DFT results

Within HSE06 on r2SCAN geometries, an O atom (bonded to 4 Zn; 2.96 Å from the defect) at an O vacancy (charge 0; the missing O was bonded to 2 In and 1 Zn; nearest metals In at 1.7 Å, Zn at 1.7 Å, In at 1.8 Å, Zn at 3.4 Å and Zn at 3.5 Å) in amorphous In-Zn mixed oxide with a molar In-to-Zn ratio of 1:1 (remark: such values missed their lab check; a learned potential made the glass) is found to have a ¹⁷O quadrupole coupling C_Q (eQV_zz/h) of -1.14 MHz.

Within RPBE//rev-vdW-DF2, SiCl2N(CH3)2 adsorbed on Si-terminated Mo3Si(110) (remark: the same calculation in rev-vdW-DF2 missed its lab check) is found to have a formation energy with respect to gaseous CH4, NH3, SiH4, HCl and H2 of 0.13 eV.

the Σ9 (221) symmetric tilt grain boundary about the [1-10] axis in CsCl-type RuAl with Cu in place of Ru (solute coverage 3.75 atoms/nm²) was studied in LAK + Landauer transport (remark: the same calculation in r2SCAN missed its lab check on pure metals' clean boundaries; may not be converged), where its ΔRA relative to the clean boundary equals 0.567 fΩ m², its resistance-area product equals 1.47 fΩ m², its mean electron reflection probability equals 66.9 % and its Landauer conductance divided by cross-sectional area equals 0.4559 ×10¹⁵ S/m².

The etch step (*N)2(*NH)Si(NH2) + HBr(g) → (*N)2(*NH)SiBr + NH3(g) (HBr replacing NH2) on β-Si3N4(0001) surface with 6.0 NH2 and 6.0 NH groups per nm² (1.50 nm² slab cell) was studied in HSE06-D3(BJ)//r2SCAN+rVV10 (remark: not checked against measurements), where its ΔEr from isolated reactants to desorbed products equals -0.50 eV, its ΔE_rxn (separated reactants → adsorbed products, before desorption) equals -0.78 eV and its E_des(product) equals 0.27 eV.

An In atom (bonded to 5 O and 1 H; to 5 O without the defect; 2.37 Å from the defect) at interstitial H (charge -1; as H on metal; nearest metals Zn at 1.7 Å, In at 2.3 Å, In at 2.4 Å, In at 2.5 Å and In at 3.0 Å) in amorphous In-Ga-Zn oxide (In:Ga:Zn = 4:1:1) was studied in LAK on r2SCAN geometries (remark: such values missed their lab check, which had only other elements; a learned potential made the glass; usually not the lowest form at this charge; includes a lasting rearrangement of the glass), where its C_Q(¹¹⁵In) equals -170 MHz.

CHCCHCHCHC(ads) on Rh(211) was studied in rev-vdW-DF2 (remark: this method missed its lab check), where its reaction energy of formation from gaseous CH4 and gaseous H2 equals 4.93 eV.

Within LAK on r2SCAN geometries, an O atom (bonded to 2 In, 1 Ga and 1 Zn; 2.85 Å from the defect) at an O vacancy holding two H (charge 0; as two H on metals; the missing O was bonded to 2 In and 1 Zn; nearest metals In at 2.0 Å, In at 2.4 Å, Zn at 3.2 Å, Ga at 3.3 Å and Ga at 3.6 Å) in InGaZnO4 in the amorphous state (remark: such values missed their lab check; a learned potential made the glass) is found to have a ¹⁷O quadrupole coupling C_Q (eQV_zz/h) of -2.23 MHz.

The reaction N-H* + HfCp(OMe)3 → N-Hf(C5H5)(OMe)2* + MeOH (HfCp(OMe)3 = (cyclopentadienyl)trimethoxohafnium) on AlN(0001) surface terminated by NH2 on three quarters of the top Al and by NH3 on the remaining quarter (1.00 nm² periodic slab, gas held at 10 Pa) was studied in transition-state theory on ωB97M-V//r2SCAN+rVV10 (remark: r2SCAN+rVV10 missed its lab check on sticking probabilities; a lower path may exist; the polar slab has an unscreened field), where its log10(net TOF / s⁻¹) at 150 °C, without competing reactions equals -10.5, its log10(net TOF / s⁻¹) at 250 °C, without competing reactions equals -9.6, its log10(net TOF / s⁻¹) at 350 °C, without competing reactions equals -8.9 and its log10(net TOF / s⁻¹) at 450 °C, without competing reactions equals -8.4.